First-principles data

Within PBE, rhombohedral IrLuH6 [R-3m, rhombohedral] is found to have a D_calc of 9.33 g/cm3, an energy relative to competing phases of -16 meV/atom and an E_coh of 3.45 eV per atom. tetragonal Ru5B2P [I4/mcm, tetragonal] was studied in r2SCAN, where its volume per atom equals 11.3 A^3/atom. Within r2SCAN, Y3PS3 [Pm-3m] is found to have a shear modulus G of 54 GPa and a modulus of elasticity in tension of 133 GPa. Within r2SCAN+rVV10, LiSnSbSe3 [P3m1] is found to have a magnetic moment of 0.00 μB per atom. tetragonal CoBa2SbO6 [I4/mmm, tetragonal] was studied in r2SCAN+U, where its magnetic moment equals 0.00 μB per atom. FeVO4 [I-4] was studied in r2SCAN+U, where its calculated minimum direct band gap equals 2.94 eV. When FeVO4 (phase I, P-1) is measured, the band gap is 2.1 eV. Mg2MnPBr3 [P3m1] (transition: Néel) was studied in r2SCAN+rVV10 fit to orders, where its Curie-Weiss temperature from energy mapping equals -2597 K. Li3Co5O8 [R-3m] was studied in r2SCAN+U, where its highest magnetic moment on any atom equals 2.55 Bohr magnetons, its magnetization equals 0.00 T and its energy by which FM order is favored over the best competing order equals -103.4 meV per magnetic atom. monoclinic NbNCl [P21/m, monoclinic] was studied in r2SCAN+rVV10, where its ΔH_f equals -1.41 eV per atom. Within r2SCAN, tetragonal BeBa2B6O12 [I-42m, tetragonal] is found to have a D_calc of 3.10 g/cm3, an energy relative to competing phases of 160 meV/atom and an E_coh of 6.47 eV per atom. tetragonal MnBaSi2O6 [I4/m, tetragonal] was studied in r2SCAN+U, where its volume per atom equals 14.6 A^3/atom. Within r2SCAN, hexagonal Fe3U2Si [P63/mmc, hexagonal] is found to have a volume per atom of 15.0 A^3/atom. cubic Li2BeF4 (dilithium tetrafluoroberyllate) [Fd-3m, cubic] (gap: HSE06) was studied in the Bethe-Salpeter equation (on r2SCAN's bands), where its lowest singlet exciton binding energy from the Bethe–Salpeter equation equals 2.073 eV, its energy of the first bright exciton relative to the lowest singlet exciton equals 36 meV, its first bright exciton's total oscillator strength equals 18.96 per nm³, its f_osc (first bright exciton, optimal polarization) equals 19.0 per nm³ and its E(S_1) − E(T_1) equals 333.8 meV. Within PBE, monoclinic Na3VF6 (sodium hexafluorovanadate(III)) [P21/c, monoclinic] is found to have a highest magnetic moment on any atom of 1.51 Bohr magnetons, a magnetization of 0.18 T and an energy by which FM order is favored over the best competing order of 0.0 meV per magnetic atom. orthorhombic CrThH8 [Amm2, orthorhombic] was studied in r2SCAN, where its calculated band gap equals 0.00 eV. rhombohedral PdAgF3 [R-3c, rhombohedral] was studied in r2SCAN, where its highest magnetic moment on any atom equals 1.29 Bohr magnetons, its magnetization equals 0.00 T and its energy by which FM order is favored over the best competing order equals -182.8 meV per magnetic atom. monoclinic SnCs3F5 [Pm, monoclinic] was studied in r2SCAN, where its magnetic moment equals 0.00 μB per atom. Within r2SCAN, rhombohedral Cu2KTe2 [R3m, rhombohedral] (non-spin-polarized) is found to have a volume per atom of 26.4 A^3/atom. monoclinic Pt2NiLiO6 [C2/m, monoclinic] was studied in r2SCAN+U (remark: the magnetic order is undecided), where its highest magnetic moment on any atom equals 1.14 Bohr magnetons, its magnetization equals 0.00 T and its energy by which FM order is favored over the best competing order equals 0.0 meV per magnetic atom. orthorhombic VNaF3 [Pnma, orthorhombic] was studied in r2SCAN+U, where its D_calc equals 3.57 g/cm3 and its energy relative to competing phases equals -11 meV/atom. tetragonal AlNi6Si [P4/mmm, tetragonal] was studied in r2SCAN, where its D_calc equals 7.92 g/cm3, its energy relative to competing phases equals -1 meV/atom, its E_coh equals 4.95 eV per atom and its DOS at the Fermi level equals 0.66 per eV per atom. Within PBE, triclinic NaReO4 (sodium rhenate(VII)) [P-1, triclinic] is found to have a D_calc of 3.06 g/cm3 and an E_coh of 5.45 eV per atom. Measurements on NaReO4 (I41/a) find a density of 5.39 g/cm³. Within r2SCAN, cubic RhV7 [Im-3m, cubic] is found to have a magnetic moment of 0.00 μB per atom. Within r2SCAN+U, rhombohedral Ni2Sr3O6 [R-3c, rhombohedral] is found to have a D_calc of 5.65 g/cm3 and an energy relative to competing phases of -8 meV/atom. Within r2SCAN+U, hexagonal VTl3Br5 [P63/mcm, hexagonal] is found to have a ΔH_f of -1.02 eV per atom. Within r2SCAN+U, monoclinic GaFePbO4 [C2, monoclinic] is found to have an energy by which FM order is favored over the best competing order of -224 meV per magnetic atom. Cs2HgF4 [I4/mmm] was studied in HSE06, where its calculated band gap equals 3.79 eV. MnPtO3 [R-3] was studied in r2SCAN+rVV10, where its magnetic moment equals 0.00 μB per atom. orthorhombic RhNaGe [Pnma, orthorhombic] was studied in r2SCAN, where its D_calc equals 6.31 g/cm3, its energy relative to competing phases equals 109 meV/atom, its E_coh equals 3.89 eV per atom and its DOS at the Fermi level equals 0.32 per eV per atom. Within r2SCAN, monoclinic PtLi2S3 [C2/m, monoclinic] is found to have an O2 uptake by weight in the first reaction step of 21.0 %. Within r2SCAN+U, monoclinic Be2FeP2O8 [C2, monoclinic] is found to have a volume per atom of 10.5 A^3/atom. Within PBE, hexagonal InPdY [P-62m, hexagonal] is found to have a magnetic moment of 0.00 μB per atom.